At the LDA level, Al6 Fe1 Ga2(10-10) [P-62m, hexagonal] (12.1 Å thick film) shows a work function φ of 4.21 eV.